{"compound": "Cs2SrSn2Se4", "space_group": "C2/m, No. 12", "method": "PET-MAD-S 1.6 (machine-learned potential)", "VRH shear modulus G [GPa]": 9.28, "VRH-averaged elastic modulus E [GPa]": 24.12, "VRH Poisson's ratio": 0.300, "longitudinal sound velocity vl (polycrystalline) [km/s]": 2.622, "shear sound speed (polycrystalline) [km/s]": 1.402, "Debye characteristic temperature from elastic data [K]": 141.9}
{"compound": "AgCuSc2Se4", "space_group": "I-4, No. 82", "system": "4 GPa", "method": "PET-OMAD-S+D3(BJ) (machine-learned potential)", "minimum optical phonon frequency ω_min at the Γ point (imaginary modes negative) [cm⁻¹]": -45.91}
{"compound": "Ba4SeS2Te", "space_group": "Pmmm, No. 47", "system": "+1.5% strain applied along the [001] axis", "method": "N12", "E_strained − E_unstrained [meV/atom]": 1.102, "uniaxial tensile stress (negative in compression) [GPa]": 0.723}
{"compound": "Ga3AlN4", "space_group": "Amm2", "system": "+3% uniaxial strain along [001]", "method": "GGA-PBEsol", "average volume per atom [Å³ per atom]": 11}
{"compound": "CaPdAg", "space_group": "Imma", "method": "optB88-vdW", "density of states N(E) averaged over approximately EF ± 0.2 eV [states/eV per atom]": 0.344}
{"compound": "Na2Li2HfO4", "space_group": "C2/m, No. 12", "method": "MACE-MPA-0 (machine-learned potential)", "average volume per atom [Å³ per atom]": 12}
{"compound": "Ba2SSe", "space_group": "R-3m, No. 166", "method": "r²SCAN", "density ρ [g/cm^3]": 4.595, "mean nearest-neighbour (NN) spacing [Å]": 3.249, "a [Å]": 4.618, "c-axis length [Å]": 22.64, "mean distance between the barium site and the 6 closest atoms [Å]": 3.267}
{"compound": "AgYSSe", "space_group": "R3m, No. 160", "method": "r²SCAN", "remark": "without LO-TO splitting", "top zone-centre optical mode [cm⁻¹]": 242}